Calculated properties

| Formula | Space group | Functional | Remark | Result |
|---|---|---|---|---|
| RbCuNb3Cl9 | P-1 | r²SCAN | - | modulus of rigidity (G) 13.2 GPa; E 33.7 GPa; Poisson ratio 0.27; ρ 3.80 g cm⁻³; bulk modulus of elasticity 24.3 GPa; AU 0.73 |
| tetragonal Cl₅CsPdRb₂ | #127 | r²SCAN+rVV10 | - | n(Cl 3p) per atom summed over filled states 5.6; occupied Cl 3p band center relative to the valence band maximum -1.77 eV |
| orthorhombic AuSn₂Sr | #63 | r²SCAN | - | unscreened Drude plasma energy 4.49 eV; minimum unscreened plasma energy over polarizations 2.29 eV; lowest-energy plasmon 11.84 eV; solar-weighted absorptance of an optically thick sample 44 %; luminous transmittance of a 10 nm thick film 30 %; spectral width of the hyperbolic regime 0.00 eV |
| monoclinic BiSe₆Sm₂Tl₃ | #12 | r²SCAN+rVV10 | 4f levels left out | calculated lowest direct bandgap 1.80 eV |
| rhombohedral Au₄Ga₂Zr | #166 | r²SCAN | - | elastic tensor component C11 181 GPa; elastic tensor component C12 115 GPa; elastic tensor component C13 99.7 GPa; elastic tensor component C33 124 GPa; elastic tensor component C44 24.1 GPa; elastic tensor component C14 -2.9 GPa |
| hexagonal AuC₂Hf₄Si | #187 | r²SCAN | - | average interband ε₂ between 800 and 2500 nm 39 |
| Pd2Pt9Ag | P4/mmm | r²SCAN | - | modulus of rigidity (G) 64.5 GPa; E 178 GPa; Poisson ratio 0.38; ρ 18.8 g cm⁻³; bulk modulus of elasticity 239 GPa; AU 0.59 |
| monoclinic Ca₂NbNiO₆ | #11 | HSE | - | calculated band-gap energy 0.22 eV |
| triclinic NaP₂S₆Tb | #2 | r²SCAN | - | elastic tensor component C11 50.5 GPa; elastic tensor component C12 14.5 GPa; elastic tensor component C13 16.4 GPa; elastic tensor component C22 51.8 GPa; elastic tensor component C23 24.5 GPa; elastic tensor component C33 60.4 GPa |
| Mg2MnTaO6 | P21/m | r²SCAN+U | - | energy separation to the next valence band of the same spin 0.22 eV |
| cubic BaGaPt | #198 | r²SCAN | - | E_form -0.92 eV per atom |
| C16H40As2N2Se6 | P-1 | r²SCAN+rVV10 shifted to the HSE06 gap | - | refractive index for 589 nm light polarised at an angle of 34° to the b-axis 1.81; refractive index for 589 nm light polarised at an angle of 11° to the a-axis 2.09; principal index of refraction at λ = 589 nm with vibration direction 30° from c 2.30 |
| cubic Fe₄InY | #216 | r²SCAN | - | C_abs/V of a small sphere in water (400–700 nm) 17 μm²/μm³; C_abs/V of a small sphere in water (700–1350 nm) 6.6 μm²/μm³ |
| tetragonal BaMn₂O₅Sr | #123 | r²SCAN+U shifted to the HSE06 gap | - | real part of the refractive index at 589 nm with the electric field perpendicular to c 2.32; real part of the refractive index for E ∥ c at 589 nm 2.13 |
| rhombohedral Bi₂GeSe₄ | #160 | r²SCAN+rVV10 | - | mh* (ab plane) 0.64 m0; mh* (∥ c) 1.3 m0 |
| orthorhombic GaSi₃Ti₂ | #38 | r²SCAN | metallic, and in good metals electrons carry most of the heat | bulk-to-shear modulus ratio 1.23; P-wave velocity VP 7.65 km s⁻¹; transverse speed of sound 4.77 km s⁻¹; average acoustic velocity 5.26 km s⁻¹; T_Debye 641 K; minimum lattice thermal conductivity κ_min 1.6 W/(m K) |